Computed values

Y5AgZn4 (space group P4/mmm); r²SCAN; calculated E_gap 0.00 eV
ScSnMoO6 (space group P42nm); HSE06; calculated E_gap 2.32 eV
C4H6AgN3 (space group I-42d); HSE06; calculated E_gap 4.27 eV
silver gold telluride AgAuTe (space group C2/m); r2SCAN+rVV10; calculated E_gap 0.00 eV
barium calcium uranium oxide Ba2CaUO6 (space group C2/m); HSE06; calculated E_gap 4.12 eV
intermetallic BaAg12 (space group I4/mmm); r²SCAN; calculated E_gap 0.00 eV
potassium scandium plutonium oxide K4ScPu3O8 (space group R-3m); r²SCAN; calculated E_gap 0.53 eV
cesium iron oxide Cs5FeO4 (space group P2_1/c); HSE06; calculated E_gap 2.69 eV
silver copper fluoride AgCuF4 (space group C2/c); HSE06; calculated E_gap 1.18 eV
hafnium tin oxide HfSnO4 (space group I4_1md); HSE06; calculated E_gap 4.06 eV
MgCdTe2 (space group P-4m2); GW (G0W0 from r2SCAN); calculated E_gap 2.85 eV
lanthanum iron bromide La7FeBr12 (space group R-3); r2SCAN+rVV10; calculated E_gap 0.36 eV
calcium gold zinc phosphide Ca2AuZn2P3 (space group P6_3/mmc); HSE06; calculated E_gap 0.07 eV
Na2(OH)Cl (space group P2_1/m); HSE06; calculated E_gap 5.65 eV
Na4Cu(P3O9)2·4H2O (space group P-1); r2SCAN+U; calculated E_gap 3.02 eV
barium palladium tin silicide BaPdSnSi2 (space group I4mm); HSE06; calculated E_gap 0.00 eV
potassium thallium calcium chloride KTlCaCl4 (space group I4mm); HSE06; calculated E_gap 5.43 eV
MgScAlS4 (space group Imma); r²SCAN; calculated E_gap 1.48 eV
rubidium selenide Rb5Se3 (space group I4/m); HSE06; calculated E_gap 1.71 eV
Co3VSe2S2 (space group Cmm2); HSE06; calculated E_gap 1.75 eV
MgCuAu4Al2 (space group R-3m); r²SCAN; calculated E_gap 0.00 eV
nickel palladium gallium fluoride NiPdGaF6 (space group C2/c); HSE06; calculated E_gap 2.97 eV
potassium terbium erbium selenide K4Tb3ErSe8 (space group R-3m); HSE06 (remark: 4f levels left out); calculated E_gap 2.68 eV
CdSnCl4 (space group P2/m); HSE06; calculated E_gap 3.73 eV
V4O5F7 (space group P1); HSE06; calculated E_gap 2.77 eV
C8H7FO2 (space group P2_1/c); HSE06; calculated E_gap 3.44 eV
NaGeAsO5 (space group C2/c); HSE06; calculated E_gap 3.85 eV
iron titanium sulfide FeTi3S6 (space group P-31c); HSE06; calculated E_gap 0.84 eV
intermetallic LiSr8 (space group I4/mmm); r²SCAN; calculated E_gap 0.00 eV
gold cadmium antimonide AuCdSb (space group F-43m); HSE06; calculated E_gap 0.00 eV
LiTlPm2S4 (space group Cmcm); HSE06 (remark: 4f levels left out); calculated E_gap 2.20 eV
C16H26NiO2S4 (space group P-1); HSE06; calculated E_gap 3.43 eV